Computed values

A S monovacancy in ZnMg2SeS2 (Cmc21) was studied in the study of a defect in DD-RSH-CAM (with r²SCAN's lattice and size correction), where its defect's acceptor level by DD-RSH-CAM, above the valence-band top equals 4.42 eV, its defect's deepest level by DD-RSH-CAM, from the nearer band edge equals 2.09 eV and its anion vacancy's donor level below the conduction-band bottom, by DD-RSH-CAM equals 2.09 eV.
Within r2SCAN, ZnRh2Y2(112) surface (Immm) is found to have a work function of 3.5 eV.